First-principles data

Within Boltzmann equation in r2SCAN+rVV10, Cs2AgNbTe4 [Fddd] (temperature: 300) is found to have an isotropically averaged lattice contribution to the thermal conductivity at room temperature (vdW-corrected r2SCAN) of 0.48 W/(m·K), a lattice thermal conductivity along the least conductive direction at room temperature (BTE, r2SCAN) of 0.26 W/(m·K), a highest-to-lowest directional ratio of lattice thermal conductivity κ_l at room temperature obtained by solving the BTE with r2SCAN force constants of 3.02, a r2SCAN Boltzmann-equation mean phonon linewidth relative to frequency at room temperature of 4.05 % and an off-diagonal share of the lattice thermal conductivity at room temperature from r2SCAN Boltzmann transport of 17.47 %. Within r²SCAN, KInO2 [R-3m] is found to have a magnetization M of 0.00 μ_B/atom.